First-principles data

orthorhombic InWO4 [Pmn2_1, No. 31] (element: O) was studied in r²SCAN, initial state alone, where its average O 1s binding energy in the initial-state approximation equals 527.95 eV and its site-to-site spread (max − min) of O 1s binding energies in the initial-state approximation equals 0.32 eV.